Computed values

MgSrBa2Te4 in P2/m, no. 10; GGA-PBEsol; calculated smallest direct gap: 1.357 eV
Cu2TeBr6 in R-3, no. 148; MACE-MPA-0+D3(BJ) (machine-learned potential); volume: 28 Å³/atom
In2Ca3O5Se in P4/mmm, no. 123; GGA-PBEsol (remark: doubtful); mean electronic relative permittivity: 5.216; long-wavelength refractive index (mean over directions): 2.284
MgCd2Cl6 in C2/m; GW (G0W0@PBE); calculated smallest direct gap: 5.913 eV
AlIn2VO6 in R3, no. 146; LDA; density of states within about 0.2 eV of the Fermi level: 0.595 states/eV per atom; spin polarisation near the Fermi level: 98.62 %; largest spin moment on one atom: 1.776 μB
CoNaRb2H6 in P-3m1, no. 164; DD-r²SCANH; calculated band gap: 6.1 eV
Pb2ZnS2Se in Cmc21, -1.5% biaxial strain in the (001) plane; r²SCAN; mean electron mass: 0.39 m_e
TiCo4Ni in F-43m; PBEsol+DMFT; largest lasting moment of a d shell in the paramagnet: 0.563 μB; largest instantaneous moment of a d shell: 1.619 μB; mass enhancement of the quasiparticles: 2.003
Hg3BeSTe3 in Amm2, no. 38; GGA-PBEsol; lowest optical phonon at the zone centre (negative if imaginary): 21.66 cm⁻¹
InRu4Nb3 in R-3m, no. 166; vdW-DF3-opt2; volume: 16 Å³/atom
GdSrF5 in P4/mmm, no. 123; SevenNet-0+D3(BJ) (machine-learned potential); bulk modulus: 86 GPa
VP2O6F2 in P-3, no. 147; HSE06+D3(BJ); net moment: 0.1 μB/atom